Computed values

r2SCAN+U predicts that Pb2Ni(PO4)2 (space group P21/c) has an average Bader volume of Pb of 22.0 Å^3, an average Bader volume of Ni of 8.9 Å^3, an average Bader volume of P of 2.8 Å^3 and an average Bader volume of O of 14.4 Å^3.
r2SCAN predicts that CaLa3Zn3 (space group Cmmm) has a Ca 3d PDOS at EF (states/eV/Ca atom) of 0.33, a La 5d PDOS at EF (states/eV/La atom) of 1.07, a La 4f PDOS at EF (states/eV/La atom) of 0.12 and a Zn 3d PDOS at EF (states/eV/Zn atom) of 0.012.
r2SCAN gives scandium nickel borocarbide (space group I4/mmm) a Sc-site Vzz of 3.07 ×10²¹ V/m², an EFG asymmetry parameter η at the Sc site of 0.00, a Sc quadrupolar coupling constant CQ (absolute value) of 16.4 MHz, a max. NQR freq. (Sc) of 3.51 MHz, a Ni-site Vzz of 2.88 ×10²¹ V/m² and an EFG asymmetry parameter η at the Ni site of 0.00.
r2SCAN shifted to the HSE06 gap predicts that BaCaSn2O6 (space group Pmc21) has a photon energy hν at the 1 per micron onset of direct absorption of 3.80 eV, a calculated energy difference ΔE (absorption onset minus band gap) of 0.47 eV, a photon energy hν at the 10 per micron onset of direct absorption of 4.32 eV, a direct absorption coefficient at 589 nm of 0.00 per μm and a η_max of an ideal 0.5 μm thick solar cell (direct transitions only) of 0.5 %.
r2SCAN predicts that Ta2FePtSn2 (space group I-42d) has a Ta-site Vzz of 3.02 ×10²¹ V/m², an EFG asymmetry parameter η at the Ta site of 0.91, a Ta quadrupolar coupling constant CQ (absolute value) of 232 MHz, a max. NQR freq. (Ta) of 45.2 MHz, a Fe-site Vzz of 0.79 ×10²¹ V/m² and an EFG asymmetry parameter η at the Fe site of 0.00.
r2SCAN predicts that the 119Sn Mössbauer spectrum of Ca2YSn9 (space group P4/mmm) has an average Mössbauer isomer shift (IS) referenced to CaSnO3 or SnO2 of 2.54 mm/s.
r2SCAN predicts that TbMo2SbO9 (space group C2/c) has an average Bader charge of Tb of 2.34 e, an average Bader charge of Mo of 2.75 e, an average Bader charge of Sb of 2.02 e and an average Bader charge of O of -1.10 e.
r2SCAN gives Ag6AuZn2 (space group C2/m) a mean imaginary part of the interband dielectric function from 800 to 2500 nm of 30.
HSE06 gives KCmSiSe4 (space group P21) a calculated VBM–CBM gap of 3.07 eV.
r2SCAN predicts that SrZrSi2O7 (space group C2) has a K0 of 141 GPa.
r2SCAN+U+rVV10 shifted to the HSE06 gap gives AgFeBr4 (space group P-42c) a real part of the refractive index at 589 nm with the electric field perpendicular to c of 2.21 and a refractive index nc at 589 nm of 2.30.
r2SCAN+rVV10 gives CaIn2SnTe4 (space group P2/m) a Ca-site Vzz of -0.33 ×10²¹ V/m², an EFG asymmetry parameter η at the Ca site of 0.02, a Ca quadrupolar coupling constant CQ (absolute value) of 0.329 MHz, a max. NQR freq. (Ca) of 0.070 MHz, a Sn-site Vzz of -2.32 ×10²¹ V/m² and an EFG asymmetry parameter η at the Sn site of 0.86.
r2SCAN+rVV10 gives Ag2SbSeS2 (space group Cmc21) a density of states at the Fermi energy of 0.40 per eV per atom.
r2SCAN shifted to the HSE06 gap predicts that BaAg2TiS4 (space group I222) has a calculated energy difference ΔE (absorption onset minus band gap) of 0.02 eV, a photon energy hν at the 10 per micron onset of direct absorption of 2.44 eV, a direct absorption coefficient at 589 nm of 4.6 per μm and a η_max of an ideal 0.5 μm thick solar cell (direct transitions only) of 31.3 %.
r2SCAN gives Ru2TaGe (space group I4/mmm) an unscreened free-electron (Drude) plasma energy of 3.21 eV, a minimum unscreened ħω_p over polarizations of 2.37 eV, a lowest plasmon energy of 22.66 eV, a solar absorptance αs (opaque) of 52 %, a luminous transmittance of a 10 nm thick film of 20 % and a hyperbolic window width of 0.00 eV.
r2SCAN+rVV10 gives As4S4 (space group C2/c) an As 4s electron count per atom (filled states) of 1.8, a band center ε_4s − E_VBM of occupied As states of -10.26 eV, an As 4p electron count per atom (filled states) of 3.0, a S 3p electron count per atom (filled states) of 4.4 and a band center ε_3p − E_VBM of occupied S states of -2.96 eV.